First-principles data

Task: estimate the r2SCAN result for Hf3TaAl8 (R3m, No. 160).
Answer: Hf 5d contribution to N(E_F) in states per eV per Hf atom 0.83, Ta 5d contribution to N(E_F) in states per eV per Ta atom 1.07 and Al 3p contribution to N(E_F) in states per eV per Al atom 0.10

Task: estimate the HSE06 with spin–orbit coupling result for copper magnesium tin selenide (P-42m, No. 111).
Answer: hole effective density of states (Nv) at 300 K 2.5e+19 cm^-3

Q: What does r2SCAN give for Rh3Bi2As2 (P2_1/c, No. 14)?
A: The arsenic 4s occupation number per atom is 1.7, the centre of gravity of the occupied As 4s states with respect to the Fermi energy is -11.72 eV, the arsenic 4p occupation number per atom is 3.3 and the centre of gravity of the occupied As 4p states with respect to the Fermi energy is -4.08 eV.

Q: What does r²SCAN+rVV10 shifted to the HSE06 gap give for C8H5ClN2O (P21/c)?
A: The direct absorption edge (α = 1 μm⁻¹) is 3.28 eV, the calculated absorption onset relative to the band gap is 0.08 eV, the direct absorption edge (α = 10 μm⁻¹) is 3.35 eV, the direct contribution to the absorption coefficient at 589 nm is 0.00 per μm and the maximum theoretical PV efficiency for a 0.5-micrometer-thick absorber (direct absorption only) is 2.4 %.

Task: estimate the r²SCAN+rVV10 result for Cs2RbLaCl6 (C2/m).
Answer: VBM-referenced center of mass of the occupied La 4f partial DOS -0.39 eV, chlorine 3p occupation number per atom 5.6 and VBM-referenced center of mass of the occupied Cl 3p partial DOS -0.63 eV

Q: What does r2SCAN give for YMgRhPd (F-43m, No. 216)?
A: The interband contribution to ε_2 at 0.5 eV is 118, the interband contribution to ε_2 at 0.75 eV is 36, the interband contribution to ε_2 at 1 eV is 18, the interband contribution to ε_2 at 1.25 eV is 17, the interband contribution to ε_2 at 1.5 eV is 18 and the interband contribution to ε_2 at 2 eV is 11.

Task: estimate the r2SCAN result for Ti5MoZn4 (P4/mmm, No. 123).
Answer: enthalpy of formation -0.22 eV/atom

Task: estimate the r2SCAN result for K3ReO4 (I-42m, No. 121).
Answer: effective hole mass parallel to the ab plane 17 m_e and hole effective mass along the c axis 6.7 m_e

Task: estimate the r2SCAN result for A15 W3Si (Pm-3n).
Answer: W 5d contribution to N(E_F) in states per eV per W atom 0.44 and Si 3p contribution to N(E_F) in states per eV per Si atom 0.091

Q: What does r2SCAN give for TiMo4 (R-3m, No. 166)?
A: The Ti 3d contribution to N(E_F) in states per eV per Ti atom is 0.45 and the Mo 4d contribution to N(E_F) in states per eV per Mo atom is 0.35.

Task: estimate the r2SCAN result for La3Ag2Sn (Cmmm, No. 65).
Answer: magnetic polarization J 0.052 T and Fermi-level spin polarization 27 %

Task: estimate the r²SCAN+U result for Mn7V5O16 (P2_1/c, No. 14).
Answer: average Bader volume per Mn atom 10.3 Å³, average Bader volume per V atom 7.9 Å³ and average Bader volume per O atom 12.6 Å³

Q: What does r2SCAN give for SrRu(PO4)2 (C2/m, No. 12)?
A: The bulk-to-shear modulus ratio is 1.69, the longitudinal sound velocity is 5.86 km s⁻¹, the v_t is 3.37 km s⁻¹, the average elastic wave velocity v_m is 3.75 km s⁻¹, the T_Debye is 476 K and the minimal lattice thermal conductivity (k_min) is 1.3 W m⁻¹ K⁻¹.

Task: estimate the r2SCAN result for ordered Hg0.2Cd0.8O (C2/m, No. 12).
Answer: bulk-to-shear modulus ratio 3.76, longitudinal sound velocity 4.64 km s⁻¹, v_t 2.06 km s⁻¹, average elastic wave velocity v_m 2.32 km s⁻¹, T_Debye 292 K and minimal lattice thermal conductivity (k_min) 0.87 W m⁻¹ K⁻¹

Task: estimate the r2SCAN result for Zr3Rh2AuZn3 (P-62m, No. 189).
Answer: mean ε2 over 800–2500 nm (interband only, no Drude term) 43

Q: What does r²SCAN+rVV10 give for Sr4Bi3 (I-43d, No. 220)?
A: The modulus of rigidity (G) is 16.4 GPa, the Young's modulus is 42.3 GPa, the lateral contraction ratio ν is 0.29, the ρ is 6.29 g/cm^3, the bulk modulus is 33.1 GPa and the A^U is 0.56.

Q: What does r2SCAN give for K2NaO(NO2) (I4cm, No. 108)?
A: The convex hull distance ΔE_hull is 55 meV per atom, the atomization energy per atom is 3.38 eV/atom and the ρ is 2.23 g/cm^3.

Task: estimate the r²SCAN shifted to the HSE06 gap result for ordered MgSe0.75S0.25 (Pm-3m, No. 221).
Answer: direct absorption edge (α = 10 μm⁻¹) 4.73 eV, direct contribution to the absorption coefficient at 589 nm 0.00 per μm and maximum theoretical PV efficiency for a 0.5-micrometer-thick absorber (direct absorption only) 0.2 %

Q: What does r²SCAN+rVV10 give for In2GeS (I-42d)?
A: The VB1–VB2 splitting is 0.00 eV.

Q: What does r2SCAN give for La5Al4 (C2/m, No. 12)?
A: The hyperbolic window width is 0.00 eV and the mean ε2 over 800–2500 nm (interband only, no Drude term) is 45.

Q: What does r2SCAN give for Mn7GeN2 (P4/mmm, No. 123)?
A: The mean ε2 over 800–2500 nm (interband only, no Drude term) is 27.

Q: What does r²SCAN+U give for Cu2Fe2Ge4O13 (P2_1/m, No. 11)?
A: The enthalpy of formation is -1.63 eV/atom.

Task: estimate the r²SCAN+rVV10 result for La5Si2Sb2 (Cmce, No. 64).
Answer: V_zz(Si) 3.23 ×10²¹ V/m², η of the EFG at Si 0.08, V_zz(Sb) 4.60 ×10²¹ V/m², η of the EFG at Sb 0.33, Sb NQCC (absolute value) 60.4 MHz and highest zero-field quadrupole resonance frequency of the Sb nuclei 17.7 MHz

Task: estimate the r2SCAN result for LiTl2Np3O12 (R-3m, No. 166).
Answer: calculated E_gap 1.05 eV